| formula | space group | case | method | volume [Å³ per atom] |
|---|---|---|---|---|
| carbonyl sulphide | No. 160 | under 2 GPa | HSE06+D3 | 18 |